Formula & Case & Functional & Remark & Result \\
\hline
elementary step O$_3$* + * → O$_2$* + O* on Ir(100) & - & r2SCAN+rVV10//rev-vdW-DF2 & the same calculation in rev-vdW-DF2 missed its lab check; it probably has a faster way to split; no saddle, as the path falls straight to the products; a reactant or product has no intact minimum & peak energy of the proposed reaction pathway with respect to the gaseous reactant -3.48 eV \\
reaction Ru(acac)3* → Ru(acac)2* + acac* on Al-terminated RuAl(100) precovered with 1.9 CH3CH(CH2)CH3 per nm² & 1.61 nm² cell, acac: acetylacetonate & optB88-vdW//rev-vdW-DF2 & the same calculation in rev-vdW-DF2 missed its lab check on clean surfaces' barriers; a lower path may have been missed; any barrier to entering the layer is left out; no saddle, and the path may rise further & peak energy of the proposed reaction pathway with respect to the gaseous reactant -3.34 eV \\
Mo(C$_6$H$_6$)$_2$(ads) → Mo(C$_6$H$_6$)(ads) + C$_6$H$_6$(ads) on O-covered Mo(321), initial O coverage 10.8 atoms nm⁻² & 1.67 nm² cell & RPBE//rev-vdW-DF2 & the barrier may be far too high, as the top wasn't joined to the reactant; no saddle, as the path falls straight to the products & peak energy of the proposed reaction pathway with respect to the gaseous reactant 2.99 eV \\
reaction Ti(CH3)2Cp2* → Ti(CH3)Cp2* + CH3* on Si-terminated C54-TiSi2(111) precovered with 2.8 (Cp) per nm² & 1.82 nm² cell & r2SCAN+rVV10//rev-vdW-DF2 & the same calculation in rev-vdW-DF2 missed its lab check on clean surfaces' barriers; any barrier to entering the layer is left out; no saddle, and the path may rise further & peak energy of the proposed reaction pathway with respect to the gaseous reactant -0.63 eV \\
the reaction Si2H6* → 2 SiH3* on Si-terminated tetragonal WSi2(112) precovered with 8.0 Cl per nm² & 1.24 nm² cell & r2SCAN+rVV10//rev-vdW-DF2 & the same calculation in rev-vdW-DF2 missed its lab check on clean surfaces' barriers; the layer has a lower arrangement that the search missed; the surface itself rearranges; may include a further rebuilding of the surface; no saddle, and the path may rise further & peak energy of the proposed reaction pathway with respect to the gaseous reactant 2.61 eV \\
dissociation of adsorbed SiH$_2$I$_2$ into SiHI$_2$* and H* on Si-terminated NbSi$_2$(10$\bar{1}$2) & - & r2SCAN+rVV10//rev-vdW-DF2 & the same calculation in rev-vdW-DF2 missed its lab check; the barrier may be far too high, as the top wasn't joined to the reactant; it probably has a faster way to split; no saddle, as the path falls straight to the products; further bonds break past the saddle & peak energy of the proposed reaction pathway with respect to the gaseous reactant -1.13 eV \\
reaction Al(CH3)2Cl* → Al(CH3)Cl* + CH3* on Al-terminated γ-TiAl(110) precovered with 3.7 CH3CH(CH3)O per nm² & 1.37 nm² cell & r2SCAN+rVV10//rev-vdW-DF2 & the same calculation in rev-vdW-DF2 missed its lab check on clean surfaces' barriers; the layer rearranges into a higher form than its reference, and a lower one may exist; the search may have missed a lower arrangement of the layer; any barrier to entering the layer is left out; no saddle, as the path falls straight to the products; the slab's lower magnetic state isn't used & peak energy of the proposed reaction pathway with respect to the gaseous reactant -0.48 eV \\
reaction AlH3(N(CH3)3)* → AlH3* + N(CH3)3* on Al-terminated θ-CuAl2(001) precovered with 6.2 I per nm² & 1.46 nm² cell & optB88-vdW//rev-vdW-DF2 & the same calculation in rev-vdW-DF2 missed its lab check on clean surfaces' barriers; the surface itself rearranges; any barrier to entering the layer is left out; no saddle, and the path may rise further & peak energy of the proposed reaction pathway with respect to the gaseous reactant -0.05 eV \\
RuOF4(ads) → RuF4(ads) + O(ads) on Ru(0001) at an Al precoverage of 13.8 nm⁻² & 1.02 nm² of surface per periodic cell & rev-vdW-DF2 & this method missed its lab check on clean surfaces' barriers; no saddle, as the path falls straight to the products; further bonds break past the saddle; the top lies below the separated reactants or products & peak energy of the proposed reaction pathway with respect to the gaseous reactant -7.87 eV \\
reaction SiH3N(CH3)2* → N(CH3)2* + SiH3* on Ru/Si-terminated CsCl-type RuSi(110) precovered with 6.2 CO per nm² & 0.97 nm² cell & rev-vdW-DF2 & this method missed its lab check on clean surfaces' barriers; the surface itself rearranges; no saddle was found on the path & peak energy of the proposed reaction pathway with respect to the gaseous reactant -0.79 eV; shift in the gas-referenced energy maximum of the proposed path relative to the clean surface 0.21 eV \\
SiH$_2$I$_2$* → SiHI$_2$* + H* step on RhSi(011) with Si termination, MnP prototype, axes b < a < c, and 8.8 Cl per nm² preadsorbed & 1.58 nm² cell & RPBE//rev-vdW-DF2 & any barrier to entering the layer is left out; no saddle, and the path may rise further & peak energy of the proposed reaction pathway with respect to the gaseous reactant 1.95 eV \\
reaction Pt(CH2CHCH2)2* → Pt(CH2CHCH2)* + CH2CHCH2* on Si-terminated PtSi(011) (axes b < a < c) precovered with 3.8 CH2CHCH2 per nm² & 1.58 nm² cell & RPBE//rev-vdW-DF2 & the layer rearranges into a higher form than its reference, and a lower one may exist; any barrier to entering the layer is left out; no saddle, and the path may rise further & peak energy of the proposed reaction pathway with respect to the gaseous reactant -0.31 eV \\